DFT results

monoclinic TeS₂ (tellurium disulfide) in C2, no. 5 by PBE+D3(BJ) → formation enthalpy -0.04 eV per atom
NbSSe in P-3m1 by PBEsol (remark: doubtful: it includes the strain energy of another functional's geometry) → formation enthalpy -1.01 eV per atom
cubic LiMg₄B₃N₆ in Im3̄m, no. 229 by PBEsol → birefringence (ne − no) 0.000
cubic ordered SrSe₀.₂₅S₀.₇₅ in Pm3̄m, no. 221 by PET-OMAD-S+D3(BJ) (machine-learned potential) → modulus of rigidity (Hill average) 33.26 GPa, aggregate Young's modulus Y (VRH) 83.15 GPa, maximum phonon frequency at Γ (simulation cell) 215.6 cm^-1, formation energy referenced to the Fm3̄m phases of SrSe and SrS 10.71 meV/atom, VRH Poisson's ratio 0.250, longitudinal acoustic velocity (polycrystalline average) 4.911 km s⁻¹
(112̄0)-oriented rhombohedral NbBSi₂ surface in R3m, no. 160, 7.8 Å film by PBE → electron work function 4.33 eV
monoclinic OsRuAs₄ in P2/m, no. 10 by PBE → lattice parameter along the a axis 5.479 Å, length of lattice vector b 3.030 Å, unit cell dimension c 6.246 Å, mass per unit volume 9.466 g/cm3, nearest-neighbor distance averaged over all atoms 2.465 Å, ∠(a, c) of the conventional cell 90.07 degrees
orthorhombic V₂B₃ in Cmcm, no. 63, C dopant on a B site (site 3 of 3), 8.33% C by PBE → lattice parameter along the a axis 3.062 Å, length of lattice vector b 18.25 Å, unit cell dimension c 2.958 Å, doped-site bond distance d_avg, averaged over the 3 nearest neighbours 1.665 Å, atomic volume change ΔΩ/Ω0 -0.647 %
PtHg4 in Im-3m, Mg substituting for Hg, 25% Mg by rSCAN → density of states within about 0.4 eV of the Fermi energy 0.190 states/eV per atom
(010)-oriented monoclinic Pb₆S₅Se surface in C2/m, no. 12, 12.6 Å film by PET-OMat-S (machine-learned potential) → surface formation energy 0.29 J/m²
Pd (palladium), (10-10) film, about 9 Å thick by WC → density of states within about 0.2 eV of the Fermi energy 1.648 states/eV per atom
trigonal Ga₅AlN₃P₃ in P3m1, no. 156, neutral Ga vacancy (site 3 of 5), 48-atom cell by r2SCAN0 → calculated E_LUMO − E_HOMO 0.000 eV, total magnetic moment per cell 1 μ_B, largest local magnetic moment (spin contribution) 0.223 μ_B
rhombohedral ordered Mg₀.₅Zn₀.₅Si₀.₅Ge₀.₅O₃ in R3, no. 146, Ga dopant on a Mg site, 1 in 4 by r²SCAN → substitution energy E_sub 5.23 eV
(010)-oriented monoclinic ordered Sc₀.₅In₀.₅N surface in C2/m, no. 12, 6.5 Å film by MACE-MPA-0 (machine-learned potential) → surface formation energy 1.80 J/m²
trigonal MgZn₅Se₃Te₃ in P3m1, no. 156, neutral interstitial H, 36-atom cell by PBE+D3 (remark: doubtful) → total magnetic moment per cell 0.000 μ_B, largest local magnetic moment (spin contribution) 0.000 μ_B
trigonal Sc₂Ge₂S₅ in P3̄m1, no. 164, sheet, 2 layers by rev-vdW-DF2 → EA 5.19 eV
monoclinic Pb₂SnO₃ in P2₁/m, no. 11, sheet, 2 layers by LDA → EA 2.93 eV
(100)-oriented orthorhombic CoNiB₂ surface in Pmn2₁, no. 31, 5.9 Å film by PBEsol → nearest-neighbor distance averaged over all atoms 1.910 Å, film thickness (nucleus to nucleus) 4.400 Å, smallest interatomic separation 1.770 Å
rhombohedral InAlNSb in R3m, no. 160, Se dopant on a N site, 25% Se by PBEsol → density of states within about 0.4 eV of the Fermi energy 0.206 states/eV per atom
trigonal PtS₂ (platinum disulfide) in P3̄m1, no. 164, sheet, 3 layers by PET-MAD-S 1.6+D3(BJ) (machine-learned potential) → energy of cleavage 0.50 J/m²
(001)-oriented orthorhombic ZrPtSi surface in Pnma, no. 62, 7.5 Å film by PBEsol → nearest-neighbor distance averaged over all atoms 2.549 Å, film thickness (nucleus to nucleus) 6.171 Å, smallest interatomic separation 2.423 Å
hexagonal TiO (titanium monoxide) in P6̄2m, no. 189, (101̄0) facet, 15.6 Å film by LDA → surface formation energy 2.38 J/m²
In4Se3S in Cm, sheet, 1 layer by PBE+D3(BJ) → energy of cleavage 0.30 J/m²
(112̄0)-oriented trigonal B₂PSb surface in P3m1, no. 156, 5.2 Å film by r²SCAN (remark: doubtful: it includes the strain energy of another functional's geometry) → surface formation energy 1.05 J/m²
NbSiC2 in R3m by PET-MAD-S 1.6 (machine-learned potential) → lowest zone-center optical phonon frequency (negative if imaginary) 176.0 cm^-1
orthorhombic RhPtO₄ in Cmmm, no. 65, neutral O vacancy (next to 2 Pt and 1 Rh), 24-atom cell, from the pure elements by LDA (remark: doubtful: it includes the strain energy of another functional's geometry) → defect formation energy 3.31 eV
ZnCdIn4O8 in F-43m by PBE (remark: doubtful) → harmonic mean of the directional hole effective masses 3.735 mₑ
ZrPtSb2Br2 in Pm by rVV10 → lattice parameter along the a axis 6.140 Å, length of lattice vector b 3.700 Å, unit cell dimension c 7.224 Å, mass per unit volume 7.010 g/cm3, nearest-neighbor distance averaged over all atoms 2.700 Å, ∠(a, c) of the conventional cell 95.50 degrees
triclinic ordered Al₀.₂₅In₀.₇₅Se in P1, no. 1, sheet, 2 layers by r2SCAN+D3(BJ) → energy of cleavage 0.36 J/m²
ZrO₂ (zirconia), (100) film, about 9 Å thick, with Ti for the outermost Zr by PBEsol → E_vac − E_VBM 5.97 eV
monoclinic ordered SnPtS₃.₅Se₀.₅ in Cm, no. 8 by LAK → average electron effective mass 0.52 mₑ
Cu2InGaO4 in P-3m1 by MACE-MPA-0+D3(BJ) (machine-learned potential) → elastic stiffness c44 24.27 GPa
cubic niobium-tin, Zn dopant on a Sn site, 25% Zn by r²SCAN → lattice parameter along the a axis 5.266 Å, doped-site bond distance d_avg, averaged over the 12 nearest neighbours 2.869 Å, atomic volume change ΔΩ/Ω0 -2.056 %